First-principles data

When an O vacancy (charge +1; the missing O was bonded to 2 Ga and 1 Zn; nearest metals Ga at 1.8 Å, Ga at 1.8 Å, Zn at 2.2 Å, Ga at 3.2 Å and In at 3.4 Å) in low-density amorphous structure of InGaZnO<sub>4</sub> at 5.24 grams per cubic centimetre is calculated with HSE06 on r2SCAN geometries (remark: not checked against measurements; a learned potential made the glass; this form is never the stable one in HSE06), the standard deviation of the whole ESR pattern from In, Ga and H hyperfine splittings is 42.7 mT, the standard deviation of the whole ESR pattern from In, Ga and H hyperfine splittings (without the nucleus that adds most) is 25.8 mT and the participation ratio of the spin (as a share of a cell of about 170 atoms) is 0.051.
When an N atom (in C10H31N5Ta; bonded to 2 C and Ta; one of 4 alike) of reacted Ta(NMe2)5 (turned into C10H31N5Ta (with H from the slab, on O)) on amorphous SiO<sub>2</sub> with 4.1 OH groups/nm² (adsorption density 0.69 nm⁻²) is calculated with r2SCAN ΔSCF on r2SCAN+rVV10 geometries (remark: not checked against measurements; one small patch, and a learned potential made the glass; the surface is metastable, as it has a lower form; other products may be lower), the core-level N 1s binding-energy shift (relative to N bonded to 2 C and Ta in gaseous Ta(NMe2)5, the mean over its unlike such atoms) is -0.12 eV, the initial-state part of the N 1s shift (relative to N bonded to 2 C and Ta in gaseous Ta(NMe2)5, the mean over its unlike such atoms) is 0.52 eV and the final-state (screening) part of the N 1s shift (relative to N bonded to 2 C and Ta in gaseous Ta(NMe2)5, the mean over its unlike such atoms) is -0.64 eV.